DFT results

* Cu (copper) (Fm-3m), interstitial C paired with Al substituting for Cu, separated by 4.04 Å, 1 host atom adjacent to both, 6 Cu around C, 108-site supercell: r²SCAN minimum C-Cu distance 1.90 Å